Simulation summary

| Compound | Symmetry | Method | Result |
|---|---|---|---|
| Pt2Mg4GeSi | P-6m2 | r2SCAN | mean Bader charge (Mg) 1.57 e; mean Bader charge (Pt) -2.94 e; mean Bader charge (Ge) -0.31 e; mean Bader charge (Si) -0.11 e |
| Zn7Ag2 | Cmcm | r2SCAN | reflectance (450 nm) 74 %; reflectance (550 nm) 68 %; reflectance (633 nm) 68 %; reflectance (650 nm) 67 % |
| Hf2S3 | C2/m | r2SCAN | elastic constant (C44) 60.1 GPa; elastic constant (C55) 67.4 GPa; elastic constant (C66) 59.9 GPa; elastic constant (C15) -26.3 GPa; elastic constant (C25) 24.1 GPa; elastic constant (C35) -4.3 GPa |
| Ni5O12As2 | C2 | r2SCAN+U | mean Bader basin volume (Ni) 7.9 Å³; mean Bader basin volume (As) 7.7 Å³; mean Bader basin volume (O) 12.3 Å³ |
| C9H23N3Si | P-1 | r2SCAN+rVV10 | field gradient Vzz (Si) 0.85 ×10²¹ V/m²; field gradient's asymmetry (Si) 0.32 |
| IrY3O | Cmcm | r2SCAN | plasma frequency 2.31 eV; rms Fermi velocity 2.67 ×10⁵ m/s; resistivity times mean free path 27.6 ×10⁻¹⁶ Ω m²; lowest plasma frequency 1.32 eV; highest plasma frequency 2.75 eV; resistivity times mean free path along best axis 20.9 ×10⁻¹⁶ Ω m² |
| Zr4SiTe5 | C2/m | HSE06 | calculated band gap 0.00 eV |
| Zn5IrTi2 | Pbam | r2SCAN | electrons per atom (filled shells, Ti 3d) 3.3; band centre from the Fermi level (filled shells, Ti 3d) -1.90 eV; electrons per atom (filled shells, Ir 5d) 8.2; band centre from the Fermi level (filled shells, Ir 5d) -3.40 eV; electrons per atom (filled shells, Zn 3d) 10; band centre from the Fermi level (filled shells, Zn 3d) -7.51 eV |
| InPd2Mg2Sc5 | P4/mbm | r2SCAN | resistivity times mean free path along worst axis 32.4 ×10⁻¹⁶ Ω m² |
| Ni3Ce | P63/mmc | r2SCAN | reflectance (450 nm) 59 %; reflectance (550 nm) 62 %; reflectance (633 nm) 63 %; reflectance (650 nm) 63 % |
| AlCo2Y2 | Immm | r2SCAN | states at the Fermi level 0.42 per eV per atom |
| BiZr4SbP2 | P-6m2 | r2SCAN | states at the Fermi level per eV per atom of its element (Zr 4d) 0.44; states at the Fermi level per eV per atom of its element (Bi 6s) 0.007; states at the Fermi level per eV per atom of its element (Bi 6p) 0.047; states at the Fermi level per eV per atom of its element (Sb 5s) 0.005; states at the Fermi level per eV per atom of its element (Sb 5p) 0.041; states at the Fermi level per eV per atom of its element (P 3p) 0.022 |
| C3H7ClFN | P21/c | r2SCAN+rVV10 | shear modulus 8.4 GPa; Young's modulus 21.6 GPa; Poisson ratio 0.29; density 1.61 g/cm³; hydrostatic bulk modulus 15.3 GPa; universal anisotropy index 2.0 |
| ZrLi2GeTe4 | P2/m | r2SCAN+rVV10 | field gradient Vzz (Zr) -4.37 ×10²¹ V/m²; field gradient's asymmetry (Zr) 0.38; quadrupole coupling size (Zr) 18.6 MHz; highest NQR line (Zr) 5.43 MHz; field gradient Vzz (Ge) 1.87 ×10²¹ V/m²; field gradient's asymmetry (Ge) 0.18 |
| CuRu2Zr3 | P4/mmm | r2SCAN | permittivity at 633 nm (ε1) -0.84; permittivity at 633 nm (ε2) 22 |
| C2H7N11 | P-1 | r2SCAN+rVV10 | mean Bader basin volume (C) 4.7 Å³; mean Bader basin volume (H) 3.0 Å³; mean Bader basin volume (N) 14.3 Å³ |
| GaYSr2S5 | Cmc21 | r2SCAN | electron mass (along a) 0.19 m_e; electron mass (along c) 0.51 m_e; electron mass (along b) 1.4 m_e |
| RbUOSe2 | P21/m | r2SCAN+rVV10 | formation energy -2.02 eV/atom |
| Y5S7 | C2/m | r2SCAN | bulk modulus 82 GPa |
| IrSr8Ba2 | C2/m | r2SCAN | formation energy -0.06 eV/atom |
| NiBaAtO6 | C2 | r2SCAN+U | nearest neighbours (Ni–O) 1.87 Å; nearest neighbours (At–O) 1.97 Å; nearest neighbours (Ba–O) 2.68 Å |
| Al2Fr2Sb3 | C2/m | r2SCAN+rVV10 | calculated band gap with spin-orbit coupling 0.00 eV |
| YNbAl4 | F-43m | r2SCAN | states at the Fermi level 0.087 per eV per atom |
| Al7InSr2 | P-4m2 | r2SCAN | reflectance (450 nm) 66 %; reflectance (550 nm) 60 %; reflectance (633 nm) 60 %; reflectance (650 nm) 60 % |